First-principles data

When Cd2Mn3O8 [C2/m] is calculated with r²SCAN+U (remark: the magnetic order is undecided), the net spin moment is 0.7 Bohr magnetons per atom. When Li5TlSn [R3m] is calculated with r2SCAN meta-GGA, the net spin moment is 0.0 Bohr magnetons per atom. We ran r²SCAN+rVV10 on AcGaN [C2/m] and found that its net spin moment is 0.0 Bohr magnetons per atom. We ran r2SCAN meta-GGA on Tl2Ra2O5 [Pbam] and found that its net spin moment is 0.0 Bohr magnetons per atom. When PbGeF6 [R-3m] is calculated with r²SCANh, the net spin moment is 0.0 Bohr magnetons per atom. When Fe3CrO6 [P1] is calculated with r²SCAN+U, the net spin moment is 0.2 Bohr magnetons per atom. We ran r²SCAN+U on FeThI4Br2 [C2/m] and found that its net spin moment is 0.0 Bohr magnetons per atom. We ran r2SCAN meta-GGA on GdAu2 [Fddd] and found that its net spin moment is 0.0 Bohr magnetons per atom. When YFe4Pt2 [P42/mnm] is calculated with r2SCAN meta-GGA, the net spin moment is 1.7 Bohr magnetons per atom. We ran r²SCAN+rVV10 on Nb3Se2I4 [Cc] and found that its net spin moment is 0.0 Bohr magnetons per atom. We ran r2SCAN meta-GGA on RbFe3O5 [R32] and found that its net spin moment is 0.0 Bohr magnetons per atom. When La2Co3O9 [P-3m1] is calculated with r2SCAN meta-GGA, the net spin moment is 0.5 Bohr magnetons per atom. In the lab, NiMnF6 (LiSbF6 type, R-3) shows a saturation moment per atom of 0.569 μB (4.2 K, magnetization vs 1/H). We ran r²SCAN+U on NiMnF6 [P-31c] and found that its net spin moment is 0.6 Bohr magnetons per atom. When CaNi3Mn4O12 [Im-3] is calculated with r2SCAN meta-GGA, the net spin moment is 0.3 Bohr magnetons per atom. We ran r2SCAN meta-GGA on Ca2O [R-3m] and found that its net spin moment is 0.0 Bohr magnetons per atom. We ran r2SCAN meta-GGA on Ba2Sr2Cu2Fe2O9 [P4/mmm] and found that its net spin moment is 0.0 Bohr magnetons per atom.